Computed values

r2SCAN gives an iridium-for-iron substitution in L12 Fe₃Pt (space group Pm-3m) (site fraction 1/24) a mean density of states in a window of roughly ±0.4 eV centred on EF of 0.826 states/eV per atom, a DOS spin polarization near EF of -65.36 %, a total magnetic moment per cell of 70.97 μB and a max. atomic spin moment ms of 3.022 μB.